HfF4(-111), reaction Hf* + 4 F* + 4 Hhfac(g) → Hf vacancy + Hf(hfac)4(g) + 4 HF(g) at a top Hf atom (originally bonded to 6 F), 1.78 nm² cell; r2SCAN+rVV10 (remark: this method missed its lab check on which materials etch); overall energy of reaction per atom etched: 2.23 eV
hydroxylated α-cristobalite SiO$_2$(101) (single silanols, 4.9 OH/nm²), C atom (in C2H5OSb; bonded to 3 H and C) of the adsorbed product of the step O-Sb(OEt)2* + H → O-Sb(OEt)* + EtOH (earlier: Sb(OEt)3 binds at O-H and loses OEt as EtOH), surface concentration Γ = 0.61 nm⁻²; r2SCAN ΔSCF on r2SCAN+rVV10 geometries (remark: not checked against measurements; the product may have lower forms; less sure, as electrons probably drifted into a level that the hole pulls down); core-level C 1s binding-energy shift (relative to C bonded to 3 H and C in gaseous Sb(OEt)3): -0.49 eV; final-state (screening) part of the C 1s shift (relative to C bonded to 3 H and C in gaseous Sb(OEt)3): -0.75 eV
amorphous In-Ga-Zn-O (In:Ga:Zn = 2:3:1), O atom (bonded to 3 Ga at 1.87 to 1.91 Å), quenched structure 5, no defects; LAK on r2SCAN geometries (remark: such values missed their lab check; a learned potential made the glass); ¹⁷O C_Q: 5.51 MHz
fragmentation of adsorbed Si$_2$Cl$_6$ into adsorbed SiCl$_2$SiCl$_3$ and one chlorine adatom on the Si-terminated (111) face of C54 TiSi$_2$ precovered with bromine at an areal density of 8.8 atoms/nm², simulation cell of 1.36 nm² in the surface plane; harmonic transition-state theory on RPBE//rev-vdW-DF2 (remark: the surface itself rearranges; the layer rearranges into a lower form than its reference; the layer has a lower arrangement that the search missed; the barrier may be too high, as the path starts above the reactants' lowest state; counts from the reactant's rearranged layer; the top may be too high, as its layer is in a higher form than the reactant's; the search may have missed a lower arrangement of the layer; may include a further rebuilding of the surface; the layer is metastable; the barrier may be too low, as DFT didn't follow the whole path; may be too fast, as any rise to the separated fragments isn't counted; the reactant is unbound in this method, so this means little); log10 k$_{fwd}$ (s⁻¹) at 200 °C: -27.8; log10 k$_{fwd}$ (s⁻¹) at 300 °C: -20.7; log10 k$_{fwd}$ (s⁻¹) at 400 °C: -15.7
beta-gallia in C2/m, C on the O site complexed with Si on the Ga site (C$_\text{O}$–Si$_\text{Ga}$), charge 0, spin 1/2, on the Ga site with 4 O at a mean 1.84 Å and the O site with 3 Ga at a mean 1.87 Å, about C1 symmetry, nucleus: Ga with 1 C at 1.94 Å and 5 O at 1.98 to 2.20 Å, 1.94 Å from the atom with the most spin; PBEsol on HSE06 geometries; ⁶⁹Ga nuclear quadrupole coupling eQV_zz/h: -49.0 MHz; integrated spin magnetization in the atom's Voronoi volume: 0.004 electrons
wurtzite AlN in P63mc, Zr on Al's site next to interstitial N, charge -1, spin 1/2, about C1 symmetry, nucleus: Al with 5 N at 1.93 to 2.01 Å, 3.76 Å from the atom with the most spin; DD-PBE0 on HSE06 geometries (remark: this charge is never the stable one); quadrupole coupling constant C$_Q$(²⁷Al): 2.09 MHz; integrated spin magnetization in the atom's Voronoi volume: 0.017 electrons
amorphous In-Ga-Zn-O (In:Ga:Zn = 3:2:1), O atom (bonded to 3 In and 1 Ga; 3.75 Å from the defect) at interstitial H (charge -1; as H on metal; nearest metals In at 1.8 Å, In at 2.2 Å, Zn at 2.8 Å, In at 3.2 Å and Ga at 3.4 Å); DFT (r2SCAN) (remark: not checked against measurements; a learned potential made the glass; usually not the lowest form at this charge; without the cell's charged background, about 0.2 eV higher per unit of positive charge; with the core hole its sign may differ); initial-state O 1s core-level shift (CLS) from the mean O binding energy in the defect-free film: 0.08 eV; O 1s BE shift (initial state only, same atom, defective minus pristine): -0.16 eV
amorphous In-Ga-Zn oxide (In:Ga:Zn = 1:3:2), Zn atom (bonded to 4 O; 3.62 Å from the defect) at an O vacancy holding two H (charge 0; as two H on metals; the missing O was bonded to 2 Ga and 2 Zn; nearest metals Zn at 1.9 Å, Ga at 2.0 Å, Ga at 2.1 Å, Zn at 2.4 Å and Zn at 3.4 Å); DFT (r2SCAN) (remark: such values missed their lab check; a learned potential made the glass); ⁶⁷Zn quadrupolar coupling constant C_Q: 24.5 MHz; asymmetry η$_Q$ of the quadrupole coupling tensor: 0.85
H interstitial near the interfaces of a HfO$_2$/SiO$_2$/Si(001) gate stack, in a-SiO$_2$ at a distance of 1.3 Å from interface 1, where the upper Si(001) surface meets SiO$_2$, attached to 1 Si when q = +1 and 1 Si when q = -1; hybrid DFT (HSE06) (remark: one site in one model; a metastable level; its rebonding leaves an atom further out short of a bond; not converged with the cell's size; this method missed its lab check); energy level above the valence band of silicon for a vertical change of charge state from 0 to +1: 0.19 eV; lattice relaxation energy following the vertical 0 → +1 transition: 0.15 eV; mass-weighted structural difference between the equilibrium geometries in charge states +1 and 0: 2.1 amu^½ Å
rhombohedral LaAlO3 in R-3c, substitutional Bi on the Al site, charge 0, atom: Al with 6 O at 1.78 to 1.95 Å, 3.8 Å from the defect; DFT (r2SCAN); QTAIM atomic charge of Al in the ground state: 2.51 e; Al Bader charge variation ΔQ with respect to the perfect lattice: -0.01 e
reaction AlH2(dmap)* → AlH2* + dmap* on Al/Cu-terminated η2-CuAl(001) (axes b < c < a), dmap: 1-dimethylamino-2-propoxide; optB88-vdW//rev-vdW-DF2 (remark: the same calculation in rev-vdW-DF2 missed its lab check); reaction barrier measured from the adsorbed reactant: 1.69 eV; E$_{TS}$ − E(gas-phase reactant): -1.03 eV
lone O atom on free-standing graphene with a 90°-rotated C-C bond (Stone-Wales defect), at the saddle point for passage through the sheet; r2SCAN+rVV10 (remark: bonds of the sheet break open); perpendicular distance to the sheet mid-plane: 0.05 Å; net atomic charge of O from Bader analysis: -1.29 e; PAW-sphere magnetic moment of O: 0.00 μB; closest O···C contact distance between guest and sheet: 1.29 Å; max. atomic displacement (sheet): 0.87 Å; distortion energy of the sheet: 4.92 eV
Rh(CH$_3$C(O)CHC(CH$_2$)O)(CO)$_2$* → Rh(CO)$_2$* + CH$_3$C(O)CHC(CH$_2$)O* on Rh(100); harmonic transition-state theory on rev-vdW-DF2 (remark: this method missed its lab check on barriers); log10 k$_{fwd}$ (s⁻¹) at 200 °C: 8.7; log10 k$_{fwd}$ (s⁻¹) at 300 °C: 9.5; log10 k$_{fwd}$ (s⁻¹) at 400 °C: 10.0; common logarithm of the rate constant of the back reaction in s⁻¹ per site, at 300 °C and unit coverages: 8.4
interstitial C near the interface of Al2O3 on 4H-SiC(0001), 2.8 Å into the amorphous Al2O3 from interface 1, the Si face, (0001), of 4H-SiC against Al2O3, bonded to 1 Al + 2 O at charge +2, bonded to 2 Al + 1 H + 1 O at charge -2; hybrid DFT (HSE06) (remark: one site in one model; a metastable level; its rebonding leaves an atom further out short of a bond; the defect moves or rebonds away from this site; this method missed its lab check); ε(+1/0) − E$_{VBM}$, 4H-SiC: 0.95 eV; +1/0 defect level measured down from the conduction-band bottom of 4H-SiC: 2.18 eV; Fermi level above the amorphous Al$_2$O$_3$ VBM at which charge states +1 and 0 have equal formation energy: 2.83 eV; thermodynamic transition level (+1/0), energy below the conduction band minimum of amorphous Al$_2$O$_3$: 2.61 eV
cubic indium sesquioxide, N on the O site complexed with Zn on the In site (N$_\text{O}$–Zn$_\text{In}$), charge -1, spin 1/2, on the In site with 6 O at a mean 2.19 Å, about C1 symmetry, nucleus: In with 5 O at 2.15 to 2.28 Å and 1 N at 2.16 Å, 2.16 Å from the atom with the most spin; hybrid DFT (HSE06) (remark: the isotropic part lacks core polarization); smallest-magnitude principal value of the ¹¹⁵In hyperfine tensor: -185 MHz; ¹¹⁵In A-tensor principal component (middle in magnitude): -189 MHz; largest-magnitude principal value of the ¹¹⁵In hyperfine tensor: -199 MHz
thermal ALD of W on W(110) from WH2Cp2, then O2, then CH3OH, doses: 10 Pa for 2 s then 100 Pa for 10 s then 100 Pa for 10 s, with 5 s purges; a mean-field microkinetic model on r2SCAN+rVV10//rev-vdW-DF2 (worse than guessing on published processes) (remark: this model missed its lab check; the precursor already loosens a ligand as it lands; the model has no sink for the precursor's carbon, so any that stays limits growth; saturation is unsure, as dense layers rebuild the surface; no growth of W; that may be false, as this functional puts deposition too far uphill; a gap in growth may be false, as a full layer can jam in the model); net W deposition per ALD cycle at 300 °C: 0.010 atoms/nm²; net W deposition per ALD cycle at 400 °C: 0.00 atoms/nm²